Simulation summary

optB88-vdW//rev-vdW-DF2 run on reaction H2* → 2 H* on Ru(0001) precovered with 1.9 hfac per nm², 1.59 nm² cell, hfac: hexafluoroacetylacetonate (remark: the same calculation in rev-vdW-DF2 missed its lab check on clean surfaces' barriers; the clean surface's value is doubtful; the clean surface's cell may differ in width) finished: ΔΔE_TS (covered − clean, each vs. gas phase) = 0.00 eV
optB88-vdW//rev-vdW-DF2 run on reaction Ir(MeCp)(chd)* → Ir(chd)* + (MeCp)* on Ir(211) precovered with 5.5 H per nm², 1.82 nm² cell, chd: 1,3-cyclohexadiene (remark: the same calculation in rev-vdW-DF2 missed its lab check on clean surfaces' barriers; it binds differently on the clean surface) finished: ΔΔE_TS (covered − clean, each vs. gas phase) = 0.69 eV
RPBE//rev-vdW-DF2 run on splitting of Al(CH3)2Cl* into Al(CH3)Cl* and CH3* on the aluminum-terminated (110) face of Al3Ta already carrying 7.2 adsorbed bromine atoms per square nanometer, surface cell area 1.4 nm² (remark: the barrier may be far too high, as the path may not begin at the reactant's lowest pose; the surface itself rearranges; counts from the reactant's rearranged layer; the top may be too high, as its layer is in a higher form than the reactant's; may include a further rebuilding of the surface; it binds differently on the clean surface; the clean surface's value is doubtful) finished: ΔΔE_TS (covered − clean, each vs. gas phase) = 1.97 eV
rev-vdW-DF2 run on CH3CH(CH3)OH* → CH3CH(CH3)O* + H* on acac-precovered Rh(111) (1.9 acac/nm²), 1.57 nm² cell, acac: acetylacetonate (remark: this method missed its lab check on clean surfaces' barriers; the barrier may be too high, as the path starts above the reactants' lowest state; the clean surface's cell may differ in width) finished: ΔΔE_TS (covered − clean, each vs. gas phase) = 0.05 eV
r²SCAN+rVV10//rev-vdW-DF2 run on SiH3CH3* dissociation into SiH2CH3* and H* on Si-terminated Mo3Si(110) with 17.0 preadsorbed O atoms per nm², surface cell area 1.35 nm² (remark: the same calculation in rev-vdW-DF2 missed its lab check on clean surfaces' barriers; the layer has a lower arrangement that the search missed; the surface itself rearranges; counts from the reactant's rearranged layer; the top may be too high, as its layer is in a higher form than the reactant's; the search may have missed a lower arrangement of the layer; may include a further rebuilding of the surface; it binds differently on the clean surface) finished: ΔΔE_TS (covered − clean, each vs. gas phase) = 1.74 eV
RPBE//rev-vdW-DF2 run on the reaction SiH2Cl2* → SiH2Cl* + Cl* on Ni-terminated δ-Ni2Si(100) (axes b < a < c) precovered with 13.4 Si per nm², 1.05 nm² cell (remark: the surface itself rearranges; it binds differently on the clean surface) finished: ΔΔE_TS (covered − clean, each vs. gas phase) = 1.02 eV
optB88-vdW//rev-vdW-DF2 run on *MoO2F2 → *MoOF2 + *O on Mo(110) predosed with oxygen to 10.7 atoms nm⁻², surface cell area 1.12 nm² (remark: the same calculation in rev-vdW-DF2 missed its lab check on clean surfaces' barriers; the layer has a lower arrangement that the search missed; the barrier may be far too high, as the path may not begin at the reactant's lowest pose; the layer rearranges into a higher form than its reference, and a lower one may exist; the clean surface was searched harder than the layer) finished: ΔΔE_TS (covered − clean, each vs. gas phase) = 2.31 eV
RPBE//rev-vdW-DF2 run on reaction Si2H6* → 2 SiH3* on Co/Si-terminated CoSi(100) precovered with 13.7 Si per nm², surface cell area 1.17 nm² (remark: it binds differently on the clean surface) finished: ΔΔE_TS (covered − clean, each vs. gas phase) = 2.13 eV
r²SCAN+rVV10//rev-vdW-DF2 run on SiH2I2* → SiH2I* + I* on Si-terminated C54-TiSi2(111) with preadsorbed C6H6 at 1.7 nm⁻², surface cell area 1.82 nm² (remark: the same calculation in rev-vdW-DF2 missed its lab check on clean surfaces' barriers; the saddle has no imaginary mode on a rigid slab; the clean surface was searched harder than the layer; the clean surface's value is doubtful; the clean surface's cell may differ in width) finished: ΔΔE_TS (covered − clean, each vs. gas phase) = -1.06 eV
r²SCAN+rVV10//rev-vdW-DF2 run on reaction SiH3Cl* → SiH2Cl* + H* on Si-terminated tetragonal MoSi2(112) precovered with 3.6 (Cp) per nm², surface cell area 1.65 nm² (remark: the same calculation in rev-vdW-DF2 missed its lab check on clean surfaces' barriers; the layer rearranges into a higher form than its reference, and a lower one may exist; the search may have missed a lower arrangement of the layer; the clean surface's cell may differ in width; it binds differently on the clean surface) finished: ΔΔE_TS (covered − clean, each vs. gas phase) = 0.48 eV
r²SCAN+rVV10//rev-vdW-DF2 run on surface reaction Si3H8* → SiH3SiH2SiH2* + H* on silicon-terminated NbSi2(10-12) precovered with 7.8 CH3/nm², surface cell area 1.53 nm² (remark: the same calculation in rev-vdW-DF2 missed its lab check on clean surfaces' barriers; the surface itself rearranges; may include a further rebuilding of the surface; getting through the layer probably has a higher barrier; it binds differently on the clean surface; the top lies below the separated reactants or products) finished: ΔΔE_TS (covered − clean, each vs. gas phase) = 1.13 eV
rev-vdW-DF2 run on reaction Ru(Me-amd)2(CO)2* → Ru(Me-amd)2(CO)* + CO* on Al-terminated RuAl(100) precovered with 1.9 CH3CH(CH2)CH3 per nm², 1.61 nm² cell, Me-amd: N,N'-dimethylacetamidinate (remark: this method missed its lab check on clean surfaces' barriers; the saddle has no imaginary mode on a rigid slab; DFT didn't follow the whole path; it binds differently on the clean surface) finished: ΔΔE_TS (covered − clean, each vs. gas phase) = -0.77 eV
r²SCAN+rVV10//rev-vdW-DF2 run on reaction Cu(hfac)(vtms)* → Cu(hfac)* + vtms* on Al-terminated θ-CuAl2(001) precovered with 1.6 CH3CH(CH2)CH3 per nm², 1.83 nm² cell, hfac: hexafluoroacetylacetonate, vtms: vinyltrimethylsilane, SiC5H12 (remark: the same calculation in rev-vdW-DF2 missed its lab check on clean surfaces' barriers; the layer has a lower arrangement that the search missed; the barrier may be too high, as the path starts above the reactants' lowest state; the saddle has no imaginary mode on a rigid slab; the layer rearranges into a lower form than its reference; the clean surface's value is doubtful) finished: ΔΔE_TS (covered − clean, each vs. gas phase) = -0.31 eV